First-principles data

## Ge2SbPTe6 (space group Pm)
MACE-MPA-0 (machine-learned potential) results
remark: doubtful: it includes the strain energy of another functional's geometry
formation energy from the elements: 0.0 eV per atom

## Mg2ZnSi (space group Amm2)
WC results
remark: doubtful: it includes the strain energy of another functional's geometry
formation energy from the elements: -0.1 eV per atom

## Sr3TaNbO8 (space group R3m, No. 160)
MS2 results
formation energy from the elements: -3.0 eV per atom

## Ti2Br4ICl (space group Pm, No. 6)
rVV10 results
formation energy from the elements: -1.5 eV per atom

## TiTa5Ni2 (space group P-4m2)
AM05 results
formation energy from the elements: -0.1 eV per atom

## Ti7Cr6 (space group R-3m, No. 166)
LDA results
remark: doubtful: it includes the strain energy of another functional's geometry
formation energy from the elements: 0.0 eV per atom

## TiPtNiZn (space group I-4m2)
PBEsol results
formation energy from the elements: -0.7 eV per atom

## Zr3SiC (space group Cmcm)
r2SCAN results
formation energy from the elements: -0.9 eV per atom

## La3CrAl3Ge2 (space group P-62m, No. 189)
r2SCAN results
formation energy from the elements: -0.6 eV per atom

## Mn2CoNi12 (space group C2/m, No. 12)
PBEsol results
formation energy from the elements: 0.0 eV per atom

## H4Hg2N2BrCl (space group Pmm2, No. 25)
rev-vdW-DF2 results
formation energy from the elements: -0.4 eV per atom

## 6H-PbI2, freestanding sheet, 1 layer
rev-vdW-DF2 results
formation energy from the elements: -0.9 eV per atom

## Pt5PdZn4 (space group P4/mmm, No. 123)
HSE06 results
remark: doubtful: it includes the strain energy of another functional's geometry
formation energy from the elements: -0.6 eV per atom

## Tl2MnBr4Cl2 (space group I4/mmm, No. 139)
PET-OMat-S (machine-learned potential) results
formation energy from the elements: -1.0 eV per atom

## NbAu2 (space group I4/mmm)
r2SCAN+SOC results
formation energy from the elements: -0.2 eV per atom

## WRh5 (space group P-62m, No. 189)
PBEsol results
formation energy from the elements: -0.2 eV per atom

## CaAg6Ga4 (space group P-6m2, No. 187)
HSE06 results
formation energy from the elements: -0.1 eV per atom

## Sc3Au2Cu (space group P-3m1)
LDA results
remark: doubtful: it includes the strain energy of another functional's geometry
formation energy from the elements: -0.7 eV per atom

## Co3PdNi6 (space group P21/m, No. 11)
MACE-MPA-0 (machine-learned potential) results
formation energy from the elements: 0.0 eV per atom

## Sc6Ir3RhCu2 (space group Cm, No. 8)
r2SCAN results
formation energy from the elements: -0.9 eV per atom

## SrPdCuGe2 (space group I-4m2, No. 119)
HSE06 results
remark: doubtful: it includes the strain energy of another functional's geometry
formation energy from the elements: -0.6 eV per atom

## TaRu2Ge (space group I4/mmm)
BEEF-vdW results
remark: doubtful: it includes the strain energy of another functional's geometry
formation energy from the elements: -0.3 eV per atom

## AlIn2GaSe2S2 (space group Cm, No. 8)
LDA results
remark: doubtful: it includes the strain energy of another functional's geometry
formation energy from the elements: -0.6 eV per atom

## La2YAg6Al6 (space group Fmmm)
PBEsol results
formation energy from the elements: -0.3 eV per atom